DFT results

Within r2SCAN, a tetragonal Cu2BaSb2(100) slab in P4/nmm, tetragonal (d_slab = 6.9 Å) is found to have a specific surface energy of 0.6 J/m2. Within LDA, trigonal In3CuAg4 in P3m1, trigonal (remark: doubtful: it includes the strain energy of another functional's geometry) is found to have a ΔH_f of 0.1 eV atom⁻¹. Within PET-MAD-S 1.6 (machine-learned potential), Sn substituting for Ge in Ti5Ge3 in P-31m (1 in 18) is found to have a substitution energy E_sub of 1.2 eV. tetragonal Ni2RhW in P4/mmm, tetragonal was studied in HSE06, where its computed E_gap equals 0.0 eV. Within r2SCAN, Pt5Au4 in I4/mmm is found to have a D(E) averaged from about 0.4 eV below to about 0.4 eV above E_F of 0.920 states/eV per atom. a tetragonal PtIrZr4(101) slab in P4/mcc, tetragonal (d_slab = 6.3 Å) was studied in PBEsol, where its WF equals 3.8 eV. Within LDA, a neutral Pd vacancy in BaIr2PdGa4 in R-3m (32-atom cell) is found to have a D(E) averaged from about 0.4 eV below to about 0.4 eV above E_F of 0.406 states/eV per atom. Within PBEsol, CPb3 in Pmmn is found to have a ΔH_f of 0.9 eV atom⁻¹. Within PBEsol, bromine at the boron position (Br_B) in AlB2-type TiB2 (1 of 16 replaced) is found to have a substitution energy E_sub of 9.7 eV. Calcium at the cobalt position (Ca_Co) in C15 Co2Ti in Fd-3m, cubic (1 of 16 replaced) was studied in r2SCAN+rVV10, where its D(E) averaged from about 0.4 eV below to about 0.4 eV above E_F equals 1.348 states/eV per atom. Within HISS, a tetragonal SnGaCu2La(100) slab in P4/nmm, tetragonal (d_slab = 8.7 Å) is found to have a computed E_gap of 0.0 eV. Within r2SCAN, the (110) surface of Co2NiCu2 in I4mm (6.9 Å film) is found to have a magnetic moment per atom of 0.9 Bohr magnetons per atom. monoclinic ZnHgTe2 in P2, monoclinic was studied in SG4, where its computed electronic gap between occupied and empty levels equals 0.108 eV. Boron at the carbon position (B_C) in tetragonal AgRuY2C in P4/mmm, tetragonal (1 of 6 replaced) was studied in r2SCAN, where its D(E) averaged from about 0.4 eV below to about 0.4 eV above E_F equals 0.487 states/eV per atom. Within HSE06, a tetragonal CoSc2Si2(100) slab in P4/mbm, tetragonal (d_slab = 12.2 Å) is found to have a D(E) averaged from about 0.2 eV below to about 0.2 eV above E_F of 0.475 states/eV per atom. a tetragonal Fe2Sr2BaO6(101) slab in I4/mmm, tetragonal (d_slab = 7.6 Å) was studied in HSE06 (remark: not the ground state), where its largest on-site spin moment equals 3.980 μB.